Calculated properties

Crystal, System, Functional, Remark, Result
amorphous In-Ga-Zn-O (In:Ga:Zn = 5:1:3), O atom (of those within 4 Å) whose 1s level changes most at an O vacancy (charge 0), r2SCAN with a full core hole, such values missed their lab check; a learned potential made the glass; some sites may ionize in a larger cell; some sites aren't minima in HSE06, "average shift in the center of gravity of the O K-edge absorption spectrum relative to the same atom without the defect (15 sites) -0.07 eV; change in centroid energy of an atom's O K-edge absorption on introducing the defect, lowest of 15 sites -0.39 eV; shift in the centre of gravity of the O K-edge absorption with respect to the same atom in the absence of the defect, maximum across 15 sites 0.21 eV; 1σ spread in the O K-edge centroid shift across 15 sites 0.19 eV"
a-InGaO (In:Ga = 1:1), hydroxyl's O at interstitial H (charge +1), r2SCAN with a full core hole, such values missed their lab check; a learned potential made the glass; some sites include a lasting rearrangement of the glass, "shift of the centroid of the O K-edge absorption (relative to the same atom without the defect, mean over the 3 sites where it's bonded to 3 In) 0.93 eV; O K-edge XAS center-of-mass shift vs. the same atom with no defect (avg. of the 4 sites with 1 O–In and 1 O–Ga bonds) 1.18 eV"
amorphous In-Ga-Zn oxide (In:Ga:Zn = 2:1:2), hydroxyl's O at interstitial H (charge +1), r2SCAN with half a core hole, such values missed their lab check; a learned potential made the glass; some sites aren't minima in HSE06; some sites include a lasting rearrangement of the glass, "average shift in the center of gravity of the O K-edge absorption spectrum relative to the same atom without the defect (14 sites) 1.43 eV; change in centroid energy of an atom's O K-edge absorption on introducing the defect, lowest of 14 sites 0.99 eV; shift in the centre of gravity of the O K-edge absorption with respect to the same atom in the absence of the defect, maximum across 14 sites 1.85 eV; 1σ spread in the O K-edge centroid shift across 14 sites 0.22 eV; O K-edge XAS center-of-mass shift vs. the same atom with no defect (avg. of the 3 sites with 2 O–In and 1 O–Zn bonds) 1.69 eV; O K-edge XAS center-of-mass shift vs. the same atom with no defect (avg. of the 3 sites with 1 O–In and 1 O–Zn bonds) 1.27 eV"
a-InGaZnO₄ cooled at a rate of 3 × 10¹² K/s, hydroxyl's O at interstitial H (charge +1), r2SCAN with a full core hole, such values missed their lab check; a learned potential made the glass; most sites include a lasting rearrangement of the glass, "average shift in the center of gravity of the O K-edge absorption spectrum relative to the same atom without the defect (15 sites) 0.93 eV; change in centroid energy of an atom's O K-edge absorption on introducing the defect, lowest of 15 sites 0.54 eV; shift in the centre of gravity of the O K-edge absorption with respect to the same atom in the absence of the defect, maximum across 15 sites 1.30 eV; 1σ spread in the O K-edge centroid shift across 15 sites 0.23 eV"
amorphous In-Ga-Zn-O (In:Ga:Zn = 1:1:2), O atom (of those within 4 Å) whose 1s level changes most at an O vacancy (charge +2), LAK with a full core hole on r2SCAN geometries, such values missed their lab check; a learned potential made the glass; some sites aren't minima in HSE06; most sites include a lasting rearrangement of the glass, "average shift in the center of gravity of the O K-edge absorption spectrum relative to the same atom without the defect (16 sites) -0.04 eV; change in centroid energy of an atom's O K-edge absorption on introducing the defect, lowest of 16 sites -0.24 eV; shift in the centre of gravity of the O K-edge absorption with respect to the same atom in the absence of the defect, maximum across 16 sites 0.36 eV; 1σ spread in the O K-edge centroid shift across 16 sites 0.18 eV"
amorphous In-Ga-Zn-O (In:Ga:Zn = 5:1:6), O atom (of those within 4 Å) whose 1s level changes most at an O vacancy (charge 0), LAK with a full core hole on r2SCAN geometries, such values missed their lab check; a learned potential made the glass; some sites may ionize in a larger cell; some sites include a lasting rearrangement of the glass, "average shift in the center of gravity of the O K-edge absorption spectrum relative to the same atom without the defect (15 sites) 0.01 eV; change in centroid energy of an atom's O K-edge absorption on introducing the defect, lowest of 15 sites -0.41 eV; shift in the centre of gravity of the O K-edge absorption with respect to the same atom in the absence of the defect, maximum across 15 sites 0.27 eV; 1σ spread in the O K-edge centroid shift across 15 sites 0.17 eV"
amorphous Ga₂O₃ (a-Ga₂O₃), O atom (of those within 4 Å) whose 1s level changes most at an O vacancy (charge 0), r2SCAN with half a core hole, such values missed their lab check; a learned potential made the glass; some sites include a lasting rearrangement of the glass, "average shift in the center of gravity of the O K-edge absorption spectrum relative to the same atom without the defect (17 sites) -0.19 eV; change in centroid energy of an atom's O K-edge absorption on introducing the defect, lowest of 17 sites -0.61 eV; shift in the centre of gravity of the O K-edge absorption with respect to the same atom in the absence of the defect, maximum across 17 sites 0.33 eV; 1σ spread in the O K-edge centroid shift across 17 sites 0.26 eV; shift of the centroid of the O K-edge absorption (relative to the same atom without the defect, mean over the 12 sites where it's bonded to 3 Ga) -0.14 eV; shift of the centroid of the O K-edge absorption (relative to the same atom without the defect, mean over the 3 sites where it's bonded to 4 Ga) -0.24 eV"
amorphous In-Ga-Zn oxide (In:Ga:Zn = 10:1:1), O atom (of those within 4 Å) whose 1s level changes most at an O vacancy (charge +2), r2SCAN with half a core hole, such values missed their lab check; a learned potential made the glass; some sites aren't minima in HSE06; some sites include a lasting rearrangement of the glass, "average shift in the center of gravity of the O K-edge absorption spectrum relative to the same atom without the defect (16 sites) -0.24 eV; change in centroid energy of an atom's O K-edge absorption on introducing the defect, lowest of 16 sites -0.99 eV; shift in the centre of gravity of the O K-edge absorption with respect to the same atom in the absence of the defect, maximum across 16 sites 0.26 eV; 1σ spread in the O K-edge centroid shift across 16 sites 0.34 eV; O K-edge XAS center-of-mass shift vs. the same atom with no defect (avg. of the 3 sites with 3 O–In and 1 O–Zn bonds) -0.61 eV; shift of the centroid of the O K-edge absorption (relative to the same atom without the defect, mean over the 6 sites where it's bonded to 4 In) -0.10 eV"
amorphous In-Ga-Zn oxide (In:Ga:Zn = 3:1:2), hydroxyl's O at interstitial H (charge +1), LAK with a full core hole on r2SCAN geometries, such values missed their lab check; a learned potential made the glass; some sites include a lasting rearrangement of the glass, "average shift in the center of gravity of the O K-edge absorption spectrum relative to the same atom without the defect (16 sites) 0.95 eV; change in centroid energy of an atom's O K-edge absorption on introducing the defect, lowest of 16 sites 0.71 eV; shift in the centre of gravity of the O K-edge absorption with respect to the same atom in the absence of the defect, maximum across 16 sites 1.22 eV; 1σ spread in the O K-edge centroid shift across 16 sites 0.19 eV; O K-edge XAS center-of-mass shift vs. the same atom with no defect (avg. of the 6 sites with 2 O–In and 1 O–Zn bonds) 0.90 eV; shift of the centroid of the O K-edge absorption (relative to the same atom without the defect, mean over the 3 sites where it's bonded to 3 In) 1.04 eV"
amorphous In-Ga-Zn-O (In:Ga:Zn = 1:1:4), O atom (of those within 4 Å) whose 1s level changes most at an O vacancy (charge 0), r2SCAN with half a core hole, such values missed their lab check; a learned potential made the glass; some sites may ionize in a larger cell; some sites include a lasting rearrangement of the glass, "average shift in the center of gravity of the O K-edge absorption spectrum relative to the same atom without the defect (16 sites) -0.19 eV; change in centroid energy of an atom's O K-edge absorption on introducing the defect, lowest of 16 sites -0.64 eV; shift in the centre of gravity of the O K-edge absorption with respect to the same atom in the absence of the defect, maximum across 16 sites 0.07 eV; 1σ spread in the O K-edge centroid shift across 16 sites 0.18 eV; O K-edge XAS center-of-mass shift vs. the same atom with no defect (avg. of the 4 sites with 1 O–Ga and 3 O–Zn bonds) -0.11 eV; shift of the centroid of the O K-edge absorption (relative to the same atom without the defect, mean over the 4 sites where it's bonded to 4 Zn) -0.21 eV"
amorphous In₂O₃ (a-In₂O₃), hydroxyl's O at interstitial H (charge +1), r2SCAN with half a core hole, such values missed their lab check; a learned potential made the glass; some sites aren't minima in HSE06; some sites include a lasting rearrangement of the glass, "average shift in the center of gravity of the O K-edge absorption spectrum relative to the same atom without the defect (16 sites) 1.57 eV; change in centroid energy of an atom's O K-edge absorption on introducing the defect, lowest of 16 sites 1.15 eV; shift in the centre of gravity of the O K-edge absorption with respect to the same atom in the absence of the defect, maximum across 16 sites 2.20 eV; 1σ spread in the O K-edge centroid shift across 16 sites 0.29 eV; shift of the centroid of the O K-edge absorption (relative to the same atom without the defect, mean over the 4 sites where it's bonded to 2 In) 1.66 eV; shift of the centroid of the O K-edge absorption (relative to the same atom without the defect, mean over the 11 sites where it's bonded to 3 In) 1.54 eV"
a-InZnO (In:Zn = 1:1), hydroxyl's O at interstitial H (charge +1), r2SCAN with a full core hole, such values missed their lab check; a learned potential made the glass; some sites aren't minima in HSE06; most sites include a lasting rearrangement of the glass, "average shift in the center of gravity of the O K-edge absorption spectrum relative to the same atom without the defect (15 sites) 1.04 eV; change in centroid energy of an atom's O K-edge absorption on introducing the defect, lowest of 15 sites 0.72 eV; shift in the centre of gravity of the O K-edge absorption with respect to the same atom in the absence of the defect, maximum across 15 sites 1.65 eV; 1σ spread in the O K-edge centroid shift across 15 sites 0.26 eV; O K-edge XAS center-of-mass shift vs. the same atom with no defect (avg. of the 5 sites with 2 O–In and 1 O–Zn bonds) 1.07 eV; shift of the centroid of the O K-edge absorption (relative to the same atom without the defect, mean over the 4 sites where it's bonded to 3 In) 1.12 eV"
a-InGaO (In:Ga = 3:1), hydroxyl's O at interstitial H (charge +1), r2SCAN with half a core hole, such values missed their lab check; a learned potential made the glass; some sites aren't minima in HSE06; some sites include a lasting rearrangement of the glass, "average shift in the center of gravity of the O K-edge absorption spectrum relative to the same atom without the defect (16 sites) 1.46 eV; change in centroid energy of an atom's O K-edge absorption on introducing the defect, lowest of 16 sites 1.17 eV; shift in the centre of gravity of the O K-edge absorption with respect to the same atom in the absence of the defect, maximum across 16 sites 2.02 eV; 1σ spread in the O K-edge centroid shift across 16 sites 0.23 eV; O K-edge XAS center-of-mass shift vs. the same atom with no defect (avg. of the 4 sites with 2 O–In and 1 O–Ga bonds) 1.36 eV; shift of the centroid of the O K-edge absorption (relative to the same atom without the defect, mean over the 9 sites where it's bonded to 3 In) 1.52 eV"